| Compound | Space group | System | Functional | Remark | Result |
|---|---|---|---|---|---|
| a-InGaZnO4 (low density, 4.75 g/cc) | - | Ga atom (bonded to 4 O; 2.72 Å from the defect) at an O vacancy holding one H (charge -1; as H on metal; the missing O was bonded to 2 In and 1 Zn; nearest metals In at 2.1 Å, In at 2.1 Å, Zn at 2.2 Å, Zn at 2.7 Å and Zn at 3.6 Å) | LAK on r2SCAN geometries | such values missed their lab check; a learned potential made the glass; metals trap two of the electrons, and in HSE06 such forms are almost never as stable as charge +1 | quadrupole coupling C_Q of ⁷¹Ga 15.0 MHz |
| an isolated pair of neutral Sc and Re atoms | - | lowest electronic state found, relative to the separate atoms | scalar-relativistic ωB97M-V | not checked against measurements; lacks spin-orbit coupling, which matters here | interaction energy (1 Å apart) 131.8 eV; interaction energy (1.1 Å apart) 80.05 eV; interaction energy (1.2 Å apart) 48.34 eV; interaction energy (1.3 Å apart) 28.52 eV; interaction energy (1.4 Å apart) 16.26 eV; interaction energy (1.5 Å apart) 8.954 eV |
| Pb:Hf0.5Zr0.5O2 in the antipolar Pbca phase, 3.12 cation% Pb, with compensating V_O on 1.56% of O sites | - | stress-free, one quasi-random Zr16Hf15PbO63 cell | r2SCAN meta-GGA | not checked against measurements | shortest edge of the pseudocubic cell 5.023 Å; middle edge of the pseudocubic cell 5.103 Å; longest edge of the pseudocubic cell 5.266 Å |
| CO2 adsorbed on the (111) facet of CoSi2 with Si as the terminating layer | - | - | rev-vdW-DF2 | - | zero-point energy change on adsorption 0.01 eV; net Bader charge on the adsorbate -1.42 e; work function change on adsorption (one adsorbate per 1.12 nm²) 0.19 eV; highest harmonic wavenumber of the adsorbate 1292 cm-1 |
| Pca2_1 HfO2 (101) slab in vacuum (8 cation layers) | - | polar axis c, with 1 × (O²⁻ added on the positive face and O²⁻ taken off on the negative face) per 36 Å² cell | r2SCAN+rVV10 | not checked against measurements; the k-mesh can miss a band edge | electron affinity (from the bulk band edge, polarization's positive face) 1.87 eV; electron affinity (from the bulk band edge, polarization's negative face) 0.55 eV |
| organosilicate glass (SiCOH) with CH2 as a quarter of its bridges (modelled as Si32C16O48H32) | - | one H2 molecule | r2SCAN+rVV10 | not checked against measurements; the glass is a bond-switching model | solution energy at the lowest site (from the free gas, negative if bound, median over 5 cells) -0.12 eV; solution energy at the lowest site with zero-point energy (from the free gas, negative if bound, median over 5 cells) -0.06 eV |
| isolated neutral Pd–Ir atom pair | - | lowest electronic state found, the interaction energy over the bare nuclei's repulsion | scalar-relativistic r2SCAN | not checked against measurements; lacks spin-orbit coupling, which matters here | screening function (1.1 Å apart) 0.00335; screening function (1.2 Å apart) 0.00227; screening function (1.3 Å apart) 0.00153; screening function (1.4 Å apart) 0.000999; screening function (1.5 Å apart) 0.000632; screening function (1.6 Å apart) 0.000380 |
| isolated neutral Sc–Ag atom pair | - | lowest electronic state found, relative to the separate atoms | scalar-relativistic CCSD(T) | not checked against measurements | interaction energy (0.7 Å apart) 556.1 eV; interaction energy (0.8 Å apart) 325.1 eV; interaction energy (0.9 Å apart) 198.6 eV; interaction energy (1 Å apart) 125.7 eV; interaction energy (1.1 Å apart) 81.22 eV; interaction energy (1.2 Å apart) 53.04 eV |
| orthorhombic Ni4YSi | Cmmm | r2SCAN structure, axes c < a < b | DFT (PBEsol) | - | product ρλ of resistivity and mean free path (constant mean free path, along a) 14.5 ×10⁻¹⁶ Ω m²; product ρλ of resistivity and mean free path (constant mean free path, along b) 9.44 ×10⁻¹⁶ Ω m²; product ρλ of resistivity and mean free path (constant mean free path, along c) 10.3 ×10⁻¹⁶ Ω m²; product ρλ of resistivity and mean free path (constant mean free path, from the conductivity's mean over directions) 11.0 ×10⁻¹⁶ Ω m² |
| clean C54-TiSi2(001) | - | O atom (bonded to Si and Ti of the surface) of reacted O2 (split into 2 × O (on Si and Ti)), coverage 0.64 per nm² | r2SCAN+rVV10 | the thin slab distorts; the surface is metastable, as it has a lower form; other products may be lower | bond length O-Si (to the surface) 1.67 Å; bond length O-Ti (to the surface) 1.83 Å; height above the adsorbate-free surface's top heavy atom 1.2 Å |
| Sn(NMe2)4 adsorbed on TiN(111), with a full layer of O in the places of the next N | - | coverage 1.08 per nm², intact | r2SCAN+rVV10 | an idealized termination; a bond of the surface opens | deformation energy of the surface 1.75 eV; deformation energy of the adsorbate 0.75 eV; interaction energy of the deformed adsorbate and surface -4.20 eV; nonlocal dispersion term of the adsorption energy -0.77 eV |
| reaction Rh(CH2CHCHCH2)(Cp)* + O* → Rh(Cp)* + CH2CHCHCH2O* on Rh(211) | - | - | harmonic transition-state theory on optB88-vdW//rev-vdW-DF2 | the same calculation in rev-vdW-DF2 missed its lab check on barriers; the path may rise further; a much lower path may exist; only an estimate, as no saddle converged | log10 of the forward rate constant in s⁻¹ (200 °C, per site at unit coverages) -6.1; log10 of the forward rate constant in s⁻¹ (300 °C, per site at unit coverages) -2.9; log10 of the forward rate constant in s⁻¹ (400 °C, per site at unit coverages) -0.6; log10 of the backward rate constant in s⁻¹ (300 °C, per site at unit coverages) -6.5 |
| reaction SiHFI2(g) + e⁻ → SiFI2(g) + H⁻(g) | - | - | B2GP-PLYP-D3(BJ)//ωB97X-D3(BJ) | not checked against measurements | thermochemical threshold energy at 0 K 3.11 eV |
| dissociation step *CCC → *C2 + *C on the (111) facet of Ir | - | - | r2SCAN+rVV10//rev-vdW-DF2 | not checked against measurements | reaction energy (each species adsorbed separately) -0.59 eV |
| gaseous InMe2(vinyl) | - | name: dimethyl(vinyl)indium | B2GP-PLYP-D3(BJ)//ωB97X-D3(BJ) | not checked against measurements | vertical ionization energy 9.03 eV; adiabatic ionization energy 8.04 eV; adiabatic electron affinity 0.30 eV; anion vertical detachment energy 1.03 eV |
| gaseous FeMe2 | - | name: dimethyliron | ωB97M-V//ωB97X-D3(BJ) | - | C 2p share of the orbital emptied by vertical ionization 88 %; C 2s share of the orbital emptied by vertical ionization 7 %; root-mean-square radius of the orbital emptied by vertical ionization 2.1 Å |
| the reaction Al(N(CH3)2)I2* → Al(N(CH3)2)I* + I* on Al-terminated θ-CuAl2(001) | - | - | harmonic transition-state theory on RPBE//rev-vdW-DF2 | - | log10 of the forward rate constant in s⁻¹ (200 °C) 12.5; log10 of the forward rate constant in s⁻¹ (300 °C) 12.5; log10 of the forward rate constant in s⁻¹ (400 °C) 12.5; log10 of the backward rate constant in s⁻¹ (300 °C, per site at unit coverages) 10.0; log10 of the reaction probability per collision from the gas (300 °C) 0.0 |
| the gas-phase dissociative electron attachment e⁻ + Sn(O)H → SnH⁻ + O | - | - | ωB97M-V//ωB97X-D3(BJ) | not checked against measurements | thermochemical threshold energy at 0 K 2.44 eV |
| β-Si3N4 | P63/m | interstitial C, net spin 1 μB at charge +3 and 0 μB at charge +2, in a metastable form at charge +2 | DD-r2SCAN | such values missed their lab check | emission width at 0 K (electron capture at charge +3) 0.77 eV |
| O vacancy in amorphous In–Ga–O with a cation ratio In:Ga of 3:1 | - | mean over samples, Fermi level at the conduction band minimum, against ½O2 | r2SCAN meta-GGA | a learned potential made the glass; not checked against measurements | formation energy at the most stable site (charge +2) 1.24 eV; formation energy at the most stable site (charge 0) 2.56 eV |
| 2H-MoS2 | - | C-for-S substitution, with the pure elements as reservoirs | r2SCAN+rVV10 with HSE06 band edges | not checked against measurements | formation energy with Fermi level in mid gap 3.87 eV; most stable charge with Fermi level in mid gap -1 e |
| interstitial Al in amorphous AlN | - | Fermi level at mid-gap | PBEsol on r2SCAN geometries | not checked against measurements; a learned potential made the glass | most stable charge state 3 e |
| gas-phase dissociative ionization e⁻ + SiMe2(OEt)2 → SiMe(OEt)2⁺ + CH3 + 2 e⁻ | - | - | B2GP-PLYP-D3(BJ)//ωB97X-D3(BJ) | not checked against measurements | thermochemical threshold energy at 0 K 9.65 eV |
| the gas-phase protolysis Ni(CH2CHCH2)Cp + CH3OH → Ni(CH3O)Cp + CH3CHCH2 | - | - | PW6B95-D3(BJ)//ωB97X-D3(BJ) | the same calculation in ωB97M-V missed its lab check on transition metals' reaction enthalpies | reaction enthalpy at 298 K 10.5 kJ/mol |